Simulation summary

HSE06 ΔSCF on r2SCAN geometries gives the C_{O}–H_{i} center in ordered Hf0.5Zr0.5O2 (space group Pc) (polar orthorhombic phase, Hf and Zr in alternate (001) planes, charge -3, on the O site with 2 Hf at 2.13 to 2.25 Å and 2 Zr at 2.13 to 2.26 Å, atom: Hf with 1 H at 2.03 Å, 1 C at 2.10 Å and 6 O at 2.11 to 2.50 Å, 2.0 Å from the defect) (remark: such values missed their lab check, which had only other elements; the frozen core may make Hf's shifts 10 to 20% too large) a Hf 4f core-level shift relative to the perfect crystal of -1.52 eV.

r2SCAN-D4//ωB97X-D3(BJ) gives gaseous YCp (name: (cyclopentadienyl)yttrium) (remark: not checked against measurements; a ground state's spin is unsure) an IP_vert of 5.14 eV, an adiabatic ionization energy of 5.08 eV, a vertical electron affinity of 0.84 eV and an electron affinity (adiabatic) of 0.92 eV.